Calculated properties

NiW3 [Fm-3m] by LDA => density 17.85 g/cm³, mean distance to the nearest neighbour 2.642 Å, lattice constant a 6.101 Å, mean distance from the Ni site to its 8 nearest neighbours 2.642 Å
NiO2 (nickel dioxide) [R-3m], started as C2/m by PBE+D3(BJ) => density 4.930 g/cm³, mean distance to the nearest neighbour 1.880 Å, lattice constant a 2.818 Å, lattice constant c 13.33 Å, shortest distance from Ni to another atom 1.880 Å